Simulation summary

formula & space group & functional & mean atomic volume [Å³/atom] \\
\hline
CdGaON & Pca2$_1$ & HSE06 & 13.4 \\